According to DFT (r2SCAN), Ag2CuAsS4 [#82] has a volume of 21.0 Å³/atom. At the DFT (r2SCAN) level, Cs2KRhCl6 [#225] shows a density of 3.426 g/cm³, a mean distance to the nearest neighbour of 2.698 Å, a lattice constant a of 10.64 Å and a mean distance from the K site to its 6 nearest neighbours of 2.965 Å. According to PET-MAD-S 1.6 (machine-learned potential), Pd7In [#139] (+1% [100] uniaxial strain) has an energy relative to the unstrained cell of 0.412 meV/atom and a uniaxial stress, positive in tension of 0.821 GPa. At the r2SCAN+D3(BJ)-ATM level, tantalum pentoxide (Ta2O5) [#65] ((010) in-plane biaxial strain of +2.4%) (remark: without LO-TO splitting) shows a highest zone-center phonon frequency of 859 cm-1.